ordered Mg0.5Zn0.5O (space group No. 8)
functional: GGA-PBE
theoretical band gap Eg: 1.9 eV
observed: Mg0.5Zn0.5O (alloy): band gap = 4.5 eV (film, metastable solid solution)